First-principles data

LaNi5Ge2 (No. 71) | r²SCAN | λep⟨(ħω)²⟩ in r²SCAN, including any correction for spin–orbit coupling 71 meV² | r2SCAN logarithmically averaged phonon energy ħω_log, with the spin-orbit coupling correction if any 12.3 meV
hcp Hf (P63/mmc) | Eliashberg theory (on r²SCAN's linear response, with PBEsol's spin-orbit correction) | λep⟨(ħω)²⟩ in r²SCAN, including any correction for spin–orbit coupling 59 meV² | r2SCAN logarithmically averaged phonon energy ħω_log, with the spin-orbit coupling correction if any 11.1 meV
Ta4CN (No. 12) | Eliashberg theory (on r²SCAN's linear response, with PBEsol's spin-orbit correction) | λep⟨(ħω)²⟩ in r²SCAN, including any correction for spin–orbit coupling 555 meV² | r2SCAN logarithmically averaged phonon energy ħω_log, with the spin-orbit coupling correction if any 20.8 meV
VMo7 (No. 123) | r²SCAN | λep⟨(ħω)²⟩ in r²SCAN, including any correction for spin–orbit coupling 216 meV² | r2SCAN logarithmically averaged phonon energy ħω_log, with the spin-orbit coupling correction if any 24.1 meV
Sc3SiS2 (No. 71) | r²SCAN | λep⟨(ħω)²⟩ in r²SCAN, including any correction for spin–orbit coupling 208 meV² | r2SCAN logarithmically averaged phonon energy ħω_log, with the spin-orbit coupling correction if any 26.8 meV
Co7NiSi16 (No. 225) | r²SCAN | λep⟨(ħω)²⟩ in r²SCAN, including any correction for spin–orbit coupling 393 meV² | r2SCAN logarithmically averaged phonon energy ħω_log, with the spin-orbit coupling correction if any 28.4 meV | thermodynamic critical field Hc at 0 K 0 mT
BiZr2O2 (I4/mmm) | Eliashberg theory (on r²SCAN's linear response, with PBEsol's spin-orbit correction) | λep⟨(ħω)²⟩ in r²SCAN, including any correction for spin–orbit coupling 366 meV² | r2SCAN logarithmically averaged phonon energy ħω_log, with the spin-orbit coupling correction if any 20.7 meV